r²SCAN+rVV10 predicts that the etch step NF3(g) → 3 F (each on 1 Ga) + N (on 1 N), which frees N2, with the surface's Ga-N formed, and Ga-N and Ga-N parted (NF3 breaking its N-F bond) on bare GaN(101̄0) slab (0.99 nm² surface cell) (remark: charges from the smooth valence density) has a net charge of the gas-derived atoms at the transition state from Bader analysis of -0.10 e and a total Bader charge of the gas-derived atoms in the adsorbed product state of -1.96 e.
r²SCAN+rVV10 gives the etch step CHF3(g) → CF2 (near the surface, with no covalent bond to it) + F (on 1 Al) + H (on 1 O) (CHF3 breaking its C-F bond) on unpassivated surface of amorphous Al₂O₃ (1.11 nm² surface cell) (remark: one patch of a glass that a learned potential made; other bonds change too; charges from the smooth valence density) a net charge of the gas-derived atoms at the transition state from Bader analysis of -0.13 e.